## amorphous InGaZnO4 (cooled at 3 K/ps), Ga atom (bonded to 4 O; 3.38 Å from the defect) at interstitial H (charge -1; as a hydroxyl; nearest metals Ga at 2.4 Å, Zn at 2.5 Å, Zn at 2.6 Å, In at 2.7 Å and In at 2.8 Å)
HSE06 on r²SCAN geometries results
remark: such values missed their lab check; a learned potential made the glass; metals trap two of the electrons, and in HSE06 such forms are almost never as stable as charge +1; includes a lasting rearrangement of the glass; the sign means little, as η is near 1
C_Q (e²qQ/h) of ⁷¹Ga: -19.9 MHz